amorphous Al68Y32 oxide
functional: r²SCAN+rVV10
remark: a learned potential made the glass
harmonic lattice specific heat C_V at 500 K: 0.755 J/(g K)
harmonic lattice specific heat C_V at 600 K: 0.789 J/(g K)

non-crystalline SiC₁.₁₅₆N₀.₉₆₉ (density 2.604 g/cm³)
functional: r²SCAN+rVV10
remark: a learned potential made the glass
harmonic lattice specific heat C_V at 100 K: 0.166 J/(g K)
harmonic lattice specific heat C_V at 150 K: 0.327 J/(g K)
harmonic lattice specific heat C_V at 200 K: 0.482 J/(g K)
harmonic lattice specific heat C_V at 250 K: 0.620 J/(g K)
harmonic lattice specific heat C_V at 300 K: 0.738 J/(g K)
harmonic lattice specific heat C_V at 400 K: 0.918 J/(g K)

non-crystalline B₀.₂₉₁C₀.₇₀₉:H (14 at.% H, density 2.478 g/cm³)
functional: r²SCAN+rVV10
remark: a learned potential made the glass
harmonic lattice specific heat C_V at 100 K: 0.126 J/(g K)
harmonic lattice specific heat C_V at 150 K: 0.294 J/(g K)
harmonic lattice specific heat C_V at 200 K: 0.490 J/(g K)
harmonic lattice specific heat C_V at 250 K: 0.693 J/(g K)
harmonic lattice specific heat C_V at 300 K: 0.889 J/(g K)
harmonic lattice specific heat C_V at 400 K: 1.23 J/(g K)

amorphous cobalt-boron-phosphorus (77 at.% Co, 12 at.% B and 11 at.% P)
functional: r²SCAN
remark: a learned potential made the glass
harmonic lattice specific heat C_V at 500 K: 0.472 J/(g K)
harmonic lattice specific heat C_V at 600 K: 0.480 J/(g K)